First-principles data

C5H8F4N2O (space group C2/c), +1.5% biaxial strain in the (001) plane, other dimensions held; r2SCAN+rVV10 (remark: doubtful); hole mass (harmonic mean over directions) 8.457 m_e
Mo₃Ir₂Cu₃ (space group R32, rhombohedral); PBEsol+DMFT; largest lasting moment of a d shell in the paramagnet 0.119 μB; largest instantaneous moment of a d shell 1.774 μB; mass enhancement of the quasiparticles 1.087
InAl₃As₂P₂ (space group P3m1, trigonal), uniaxial [112̄0] strain of -1.5%, laterally clamped; mBJ; mean electron mass 0.41 m_e
CsBiTe₂ (space group R3m, rhombohedral); DFT-LDA; energy of formation -0.6 eV/atom